Calculated properties

formula  space group  case  method  remark  result
Sc4BBi2  I4/mmm  (001)-oriented surface, d_slab = 22.4 Å  r2SCAN+SOC  -  surface formation energy 0.53 J/m^2
CaHfN2  R-3m  -  SevenNet-0 (machine-learned potential)  -  bulk modulus B0 137 GPa
Zn7SSe6  Imm2  neutral Zn vacancy (site 3 of 4), 28-atom cell  DFT (r2SCAN)  -  mean radial displacement of the defect's first coordination shell (positive outward) -0.109 Å; largest atomic shift in the host crystal 0.182 Å
CaYRh4Sn2  P-6m2  -  DFT (r2SCAN)  -  N(E) within ~0.2 eV of EF 0.591 states/eV per atom
Hf2GeN  P63/mmc  substitutional O impurity at the N site, 1 in every 8 substituted  DFT (r2SCAN)  -  lattice parameter along the a axis 3.249 Å; c-axis length 13.28 Å; mean distance between the dopant and its 6 nearest neighbours 2.293 Å; change in average atomic volume 0.030 %
Pb3Hf2SnO9  P3m1  neutral Hf vacancy (site 1 of 2), 30-atom simulation cell, with respect to the elemental phases  PET-OMat-S (machine-learned potential)  -  defect formation enthalpy ΔHf 15.18 eV
Mo3S2Se4  -  neutral Se vacancy (site 1 of 4) in a sheet, 27-atom host supercell  DFT (PBEsol)  -  calculated largest eigenvalue gap in the neighborhood of the Fermi level 1.068 eV; calculated HOMO-LUMO energy gap ΔEHL 1.068 eV
Y2ScRh3  P4/mmm  (101)-oriented surface, d_slab = 9.4 Å  WC  doubtful  N(E) within ~0.2 eV of EF 0.535 states/eV per atom